Calculations on LiNaTe (P63mc) with r²SCAN yield a magnetic moment of 0.00 Bohr magnetons per atom.